First-principles data

| compound | space group | theory | 450 nm reflectance [%] | 550 nm reflectance [%] | 633 nm reflectance [%] | 650 nm reflectance [%] |
|---|---|---|---|---|---|---|
| BaCuZn | P63/mmc | DFT (r2SCAN) | 54 | 64 | 70 | 70 |
| MnCo₂PtN | #123 | DFT (r2SCAN) | 48 | 54 | 51 | 51 |
| Ti₆GaAs₂ | #189 | DFT (r2SCAN) | 48 | 42 | 61 | 62 |
| La2Au3Sn | Pmm2 | DFT (r2SCAN) | 43 | 47 | 49 | 49 |
| TbOs₂ | #194 | DFT (r2SCAN) | 58 | 62 | 64 | 63 |
| Ta12V | R-3m | DFT (r2SCAN) | 57 | 60 | 61 | 61 |
| CeB₂C | #166 | DFT (r2SCAN) | 44 | 48 | 45 | 46 |
| Ru₂HfAl | #123 | DFT (r2SCAN) | 43 | 40 | 35 | 35 |
| Y₃ZnN | #221 | DFT (r2SCAN) | 49 | 54 | 45 | 41 |
| SrCaZn₂Ge₂ | #164 | DFT (r2SCAN) | 47 | 57 | 58 | 57 |
| Y2Pd4InSn | P-3m1 | DFT (r2SCAN) | 34 | 33 | 61 | 64 |
| Ti₂Co₃ | #139 | DFT (r2SCAN) | 53 | 50 | 50 | 49 |
| La₈PTe₄S₃ | #166 | r2SCAN+rVV10 | 21 | 15 | 19 | 25 |
| Y2ScAg6 | C2/m | DFT (r2SCAN) | 45 | 46 | 52 | 54 |
| CaPtGe | #44 | DFT (r2SCAN) | 43 | 59 | 63 | 62 |
| NbVAl₂ | #139 | DFT (r2SCAN) | 51 | 51 | 56 | 58 |
| Mg₂Co₃Si | #194 | DFT (r2SCAN) | 52 | 56 | 60 | 61 |
| CaYIn₂Te₄ | #10 | r2SCAN+rVV10 | 34 | 36 | 33 | 32 |
| Ag₅GeTe₆ | #12 | r2SCAN+rVV10 | 37 | 41 | 49 | 52 |
| La₂Pd₃ | #64 | DFT (r2SCAN) | 47 | 45 | 52 | 52 |
| Y4Bi3Se | Cmmm | r2SCAN+rVV10 | 39 | 38 | 37 | 37 |
| LaMg4Si2 | P42/mnm | DFT (r2SCAN) | 53 | 55 | 56 | 57 |
| Hf₆RuIr₅ | #10 | DFT (r2SCAN) | 44 | 50 | 54 | 54 |
| LaPd₄Pt₂ | #139 | DFT (r2SCAN) | 52 | 52 | 55 | 55 |